AlN, silicon dopant on an aluminum site, charge +1, C3v symmetry, atom: the defect's Si, with 4 N as neighbours / PBEsol at r²SCAN's lattice / highest local vibrational mode (LVM) frequency with only this atom allowed to move 547 cm^-1
gaseous Bi(OtBu), name: (tert-butoxo)bismuth / ωB97M-V//ωB97X-D3(BJ) (remark: not checked against measurements) / IE_v 7.38 eV / AIE 7.32 eV / vertical electron affinity 1.09 eV / EA (adiabatic) 1.31 eV / vertical detachment energy of the anion 1.32 eV
W₃O₈ [Pbam] / RPBE//rev-vdW-DF2 (remark: not checked against measurements) / heat of formation -1.9 eV per atom; vs experiment: W3O8 (phase not stated): formation enthalpy -2270 kJ/mol
Si–Si oxidation reaction between the ClO⁻ anion and the SiH(SiH₃)₂–SiH₃ molecular cluster model of silicon in water, concerted oxidation with 3 additional explicit waters, etchant concentration 1 mol L⁻¹ / r²SCAN-D4/SMD//B3LYP-D4 (remark: this method missed its lab check) / maximum Gibbs energy rise from the reactants or any minimum to a later transition state at 25 °C 37.8 kJ/mol / log10 of the Eyring rate constant per bond (s⁻¹) at 25 °C and 1 M etchant 6.2
hafnon (HfSiO₄), aluminum dopant on a silicon site, total spin moment of 1 μB in the 0 charge state and 0 μB in the -1 charge state / DFT-HSE06 (remark: the same atoms are lower as another defect; the carrier changes its orbital on the way; from an extrapolated curve; such barriers missed their lab check, and real ones can be far lower) / classical activation energy for hole capture at charge -1, from the CC diagram 0.04 eV / non-radiative hole-capture barrier by Marcus theory, starting from charge state -1 0.06 eV
the gas-phase addition MoOCl4 + HI → Mo(OH)Cl4I / ωB97X-D3(BJ) / entropy of activation at 298 K with respect to the free reactants (singlet channel, 1 bar standard state) -143.8 J/(mol K) / ZPE correction to the singlet barrier height measured from the isolated reactants -0.9 kJ/mol
Nb₃B₃C [Cmcm], crystal structure from r2SCAN, cell edges c, a, b in order of increasing length / LAK + Boltzmann transport with a constant relaxation time (remark: the same calculation in r2SCAN missed its lab check on Hall coefficients for a constant mean free path; so anisotropic that a polycrystal's value can lie far from the mean) / ordinary Hall coefficient R_0 at 295 K in a weak field parallel to a (negative for electron-like carriers) -7.65 ×10⁻¹⁰ m³/C / ordinary R_H at 295 K (H ∥ b, low-field limit, negative if electron-like) -2.64 ×10⁻¹⁰ m³/C / low-field ordinary Hall coefficient R_H at 295 K for B ∥ c -5.54 ×10⁻¹⁰ m³/C / orientationally averaged weak-field ordinary Hall coefficient at 295 K -5.28 ×10⁻¹⁰ m³/C
Mo(110), with half a layer of O in threefold hollows (2×1), C atom (bonded to 3 H and Si; one of 2 alike) of intact adsorbed SiMe2(NMe2)2, coverage 0.89 per nm² / RPBE ΔSCF on r²SCAN+rVV10 geometries (remark: not checked against measurements; the hole is probably overscreened in this small cell) / C 1s core-level shift relative to C bonded to 3 H and Si in gas-phase SiMe2(NMe2)2 after adding the work function of the adsorbate-free surface -0.60 eV
bromellite (BeO), hydrogen interstitial, charge-state-specific ground-state geometry / DD-r²SCAN (remark: not checked against measurements) / (+/−) defect level above the top of the valence band 6.75 eV / pressure dependence of the (+1/-1) level above E_V, d(E_T − E_V)/dP 7 meV/GPa / pressure coefficient of the (+1/-1) transition level relative to the conduction band, as depth below the CBM 44 meV/GPa
zinc blende BN, carbon dopant on a boron site, charge -1, atom: C with 3 N at 1.48 to 1.49 Å and 1 B at 1.61 Å, part of the defect / HSE06 ΔSCF on r²SCAN geometries (remark: such values missed their lab check) / ΔE_B(C 1s) relative to C_N (q = -1) 5.45 eV
MgCp2 adsorbed on bare Rh(111), coverage 1.01 per nm², intact / r²SCAN+rVV10 (remark: partly dissociated, with a bond stretched by over 18%; at best metastable, as a reacted form is lower in r2SCAN+rVV10) / distortion energy of the surface on adsorption 0.37 eV / energy cost of distorting the adsorbate from its free geometry to its adsorbed geometry 3.16 eV / interaction energy (E_int) of the distorted fragments, adsorbate and surface -6.15 eV / E_ads,nl (nonlocal dispersion part of the adsorption energy) -1.03 eV
beta-Ga₂O₃ [C2/m], native gallium interstitial, total spin moment of 0 μB in the +3 charge state and 1 μB in the +2 charge state / HISS (remark: one charge is never the lowest (negative U); from an extrapolated curve; such barriers missed their lab check, and real ones can be far lower) / classical thermal barrier for electron capture from the 1D configuration-coordinate model, starting charge state +3 0.06 eV / Marcus barrier for electron capture in charge state +3 0.08 eV
electron-impact cracking of SnCl(NH₂) gas to Sn(NH₂)⁺ + Cl + 2e⁻ / B2GP-PLYP-D3(BJ)//ωB97X-D3(BJ) (remark: not checked against measurements) / thermochemical threshold E_th(0 K) 10.64 eV
amorphous indium-gallium oxide (2:1 In:Ga), Ga atom (bonded to 4 O; 2.63 Å from the defect) at interstitial H (charge -1; as H on metal; nearest metals Ga at 1.5 Å, Ga at 2.6 Å, Ga at 2.9 Å, In at 2.9 Å and In at 3.3 Å) / LAK on r²SCAN geometries (remark: such values missed their lab check; a learned potential made the glass; usually not the lowest form at this charge; includes a lasting rearrangement of the glass) / gallium-71 quadrupolar coupling C_Q 13.3 MHz
solid Hf(C9H27Si4)(NMe2)3 (C9H27Si4 has SMILES C[Si](C)(C)[Si-]([Si](C)(C)C)[Si](C)(C)C), molecular crystal, SG R3c, 2 f.u./primitive cell / rev-vdW-DF2 / ⟨Hf–N⟩ 2.017 Å / ⟨Hf–Si⟩ 2.735 Å / shortest H···H contact between neighboring molecules 2.11 Å / intermolecular d_min(C···H) 3.02 Å / shortest C···C contact between neighboring molecules 3.75 Å
amorphous indium-zinc oxide (1:3 In:Zn), Zn atom (bonded to 4 O; 3.17 Å from the defect) at an O vacancy (charge +2; the missing O was bonded to 1 In and 3 Zn; nearest metals In at 2.1 Å, Zn at 2.3 Å, Zn at 2.7 Å, Zn at 3.1 Å and Zn at 3.2 Å) / HSE06 on r²SCAN geometries (remark: such values missed their lab check; a learned potential made the glass) / nuclear quadrupole coupling constant C_Q of ⁶⁷Zn -31.9 MHz
t-phase ZrO₂ (space group P42/nmc) with 12.5 cation% Y and 12.5 cation% Ta, no applied stress, one SQS realization with cell contents Zr₂₄Y₄Ta₄O₆₄ / r²SCAN+rVV10 (remark: this method missed its lab check) / mean static dielectric constant at fixed strain 35.6 / smallest principal component of the clamped static dielectric tensor 23.5 / intermediate principal value of the clamped static dielectric tensor 41.3 / largest principal static relative permittivity ε^S 42.1
vacancy-compensated Fe-doped Pca2₁ HfO₂, Fe on 6.25% of cation sites and vacancies on 1.56% of O sites, no applied stress, one SQS realization with cell contents Hf₃₀Fe₂O₆₃ / DFT-r2SCAN (remark: not checked against measurements) / average ion-clamped dielectric constant ε_∞ 4.80
pair of neutral He and O atoms in vacuum, zero of energy at infinitely separated atoms, lowest electronic state obtained / scalar-relativistic LDA (remark: not checked against measurements) / energy relative to the separated atoms at R = 1.2 Å 1.373 eV / energy relative to the separated atoms at R = 1.3 Å 1.527 eV / energy relative to the separated atoms at R = 1.4 Å 1.035 eV / energy relative to the separated atoms at R = 1.5 Å 0.632 eV / energy relative to the separated atoms at R = 1.6 Å 0.371 eV / energy relative to the separated atoms at R = 1.8 Å 0.101 eV
gaseous titanium tetrafluoride (TiF4), Ti atom (bonded to 4 F), molecule in vacuo / r²SCAN ΔSCF on r²SCAN+rVV10 geometries (remark: its calibration, in a metal, may not carry over; less sure for a transition metal in a compound) / Ti 2p3/2 photoelectron peak position on a vacuum-referenced binding-energy scale calibrated with one experimental line 467.37 eV
pair of neutral Na and Rh atoms in vacuum, zero of energy at infinitely separated atoms, lowest electronic state obtained / scalar-relativistic PBE0 (remark: not checked against measurements) / energy relative to the separated atoms at R = 1.8 Å 2.102 eV / energy relative to the separated atoms at R = 2 Å 0.483 eV / energy relative to the separated atoms at R = 2.2 Å -0.521 eV / energy relative to the separated atoms at R = 2.4 Å -1.015 eV
amorphous InGaZnO₄, Ga atom (bonded to 5 O; 3.64 Å from the defect) at interstitial H (charge -1; as H on metal; nearest metals In at 1.7 Å, Ga at 2.4 Å, In at 2.6 Å, In at 3.1 Å and In at 3.2 Å) / LAK on r²SCAN geometries (remark: such values missed their lab check; a learned potential made the glass; usually not the lowest form at this charge) / gallium-71 quadrupolar coupling C_Q -21.8 MHz
Rh adatom on free-standing 1L 1H-MoS₂ with a MoS6 nanopore (one Mo and all six S bonded to it absent) / r²SCAN+rVV10 (remark: not checked against measurements; the empty opening is metastable; the atom falls into the opening, which then holds it; leaving the opening costs more) / through-plane migration barrier across the sheet from the landing site 0.00 eV
amorphous SiO2 with 4.1 OH per nm², reaction O-H* + SiHMe(OEt)2 → O-SiHMe(OEt)* + EtOH (first ligand exchange), 1.45 nm² cell / ωB97M-V//r²SCAN+rVV10 (remark: not checked against measurements; one patch of a glass that a learned potential made) / E_ads of the unreacted molecule (negative = bound) -1.30 eV / reaction energy after desorption of the gaseous product, relative to the separated reactants -0.73 eV / ΔE_rxn from the separated reactants to the separated products, at the most favourable site found -0.89 eV / E(adsorbed products) − E(separated reactants), before desorption -1.28 eV / desorption energy of the gaseous product 0.55 eV